Calculations on the reaction Ir(acac)(CO)2(g) + SiH2Cl2(g) → IrSi(s) + CH3C(O)CHCCH2(g) + 1/2 CO2(g) + 3/2 CO(g) + 2 HCl(g) + 1/2 H2O(g) (acac: acetylacetonate) with optB88-vdW//rev-vdW-DF2 (remark: this method missed its lab check, putting depositions too far uphill) yield an electronic reaction energy of 2.96 eV, a reaction free energy with each gas at 1 bar (200 °C) of 0.26 eV, a reaction free energy with each gas at 1 bar (300 °C) of -0.25 eV and a reaction free energy with each gas at 1 bar (400 °C) of -0.76 eV.